Simulation summary

Compound & System & Method & Remark & Result \\
\hline
gaseous GaH(NMe2)2 & name: bis(dimethylamido)hydridogallium & binary-encounter-Bethe (BEB) theory on G0W0 levels//ωB97X-D3(BJ) & not checked against measurements & Maxwellian electron-impact ionization rate coefficient at Te = 2 eV 7.6e-16 m³/s; Maxwellian electron-impact ionization rate coefficient at Te = 3 eV 5.1e-15 m³/s; Maxwellian electron-impact ionization rate coefficient at Te = 5 eV 3e-14 m³/s; Maxwellian electron-impact ionization rate coefficient at Te = 10 eV 1.5e-13 m³/s \\
hydroxylated monoclinic HfO2 (-111) carrying terminal OH at 2.3 nm⁻² and bridging OH at 2.3 nm⁻² & ordered monolayer of the silanetriol C18H40O3Si (O-H* + R-Si(OH)3 → O-Si(OH)2R* + H2O, R = octadecyl), molecular coverage 4.58 nm⁻², 2 per periodic cell & rev-vdW-DF2 & this kind of calculation missed its lab check; such tilts were far too large; the silanes aren't cross-linked & average cant angle of the tails, measured from the surface normal 40 deg \\
reaction MoCp(CO)2(NO)* + H* → Mo(CO)2(NO)* + CpH* on Mo(111) & - & harmonic transition-state theory on optB88-vdW//rev-vdW-DF2 & the same calculation in rev-vdW-DF2 missed its lab check on barriers; an adsorbate's ring lies on the surface, and has nearly left its metal; the saddle is only one stage's, and another may be higher; DFT didn't follow the whole path & log10 of the forward reaction rate per site in s⁻¹ at unit coverages and 200 °C -3.4; log10 of the forward reaction rate per site in s⁻¹ at unit coverages and 300 °C -0.5; log10 of the forward reaction rate per site in s⁻¹ at unit coverages and 400 °C 1.5 \\
Si-Si bond-breaking attack of OH⁻(aq) on the Si(OH)3-SiH2SiH3 cluster model of silicon & 1 M etchant, 3 more waters treated explicitly, associative channel & ωB97M-V/SMD//B3LYP-D4 & this method missed its lab check & Δ‡G at 25 °C (greatest increase from the reactants or any preceding local minimum) 46.6 kJ mol⁻¹; base-10 logarithm of the per-bond Eyring rate in s⁻¹ at 25 °C and an etchant concentration of 1 mol L⁻¹ 4.6; log_10 of the second-order transition-state theory rate constant per bond in M⁻¹ s⁻¹ (25 °C, dilute limit) 7.5 \\